First-principles data

Formula  System  Theory  Remark  Result
amorphous Si3N4 with surface densities of 4.3 NH2 and 4.3 NH per nm²  reaction C6H5S* + H* → PhSH at a full inhibitor layer of benzenethiol (bound by PhSH + NH2* → C6H5S* + NH3; 3.4 per nm²), 1.16 nm² cell  transition-state theory on HSE06-D3(BJ)//r2SCAN+rVV10  r2SCAN+rVV10 missed its lab check on layers' densities and losses; from a constrained structure, not a true saddle; its edge-sharing tetrahedra may be unusually reactive; one patch of a glass that a learned potential made; the loss may only thin the layer; the slab has a lower form; with estimated vibrations  log10 of the net rate per site in s⁻¹, ignoring competing reactions (150 °C) -28.1; log10 of the net rate per site in s⁻¹, ignoring competing reactions (250 °C) -19.2; log10 of the net rate per site in s⁻¹, ignoring competing reactions (350 °C) -13.1; log10 of the net rate per site in s⁻¹, ignoring competing reactions (450 °C) -8.8
monoclinic hafnium dioxide  Al incorporated on the Hf sublattice, charge +1, spin 1, about C1 symmetry, nucleus: O with 1 Al at 1.99 Å and 3 Hf at 2.20 to 2.55 Å, 3.07 Å from the atom with the most spin  HSE  a lower, rearranged state exists  principal ¹⁷O hyperfine value (smallest in size) -0.47 MHz; principal ¹⁷O hyperfine value (middle in size) -1.12 MHz; principal ¹⁷O hyperfine value (largest in size) -21.9 MHz; core-polarization part of the isotropic ¹⁷O hyperfine coupling 6.04 MHz
β-gallia  As incorporated on the O sublattice, in its lowest form at each charge  r²SCAN  not checked against measurements  relaxation volume (charge -1, Fermi level at the valence band top) 18.9 Å³; relaxation volume (charge -1, Fermi level at the conduction band bottom) 11.7 Å³; slope of the formation energy with tensile biaxial strain in the (001) plane (charge -1, Fermi level at the valence band top) -175 meV/%; slope of the formation energy with tensile strain under uniaxial stress along [100] (charge -1, Fermi level at the valence band top) -17 meV/%
isolated neutral Ne–Te atom pair  lowest electronic state found, relative to the separate atoms  scalar-relativistic r2SCAN  not checked against measurements  interaction energy (1.8 Å apart) 3.593 eV; interaction energy (2 Å apart) 2.272 eV; interaction energy (2.2 Å apart) 1.207 eV; interaction energy (2.4 Å apart) 0.610 eV; interaction energy (2.6 Å apart) 0.296 eV; interaction energy (2.8 Å apart) 0.136 eV